Compound	Space group	Case	Functional	Remark	Result
Al₇CdLa₂	P4mm	-	r2SCAN+rVV10	doubtful: the average over energy may be far from the value at the Fermi level itself, and can even change the other way	density of states within about 0.2 eV of the Fermi energy 0.400 states/eV per atom
ordered InGaS₂.₅Se₀.₅	C2	uniaxial strain ∥ [100]: -1.5%	HSE06	without LO-TO splitting	top zone-centre optical mode 358 cm-1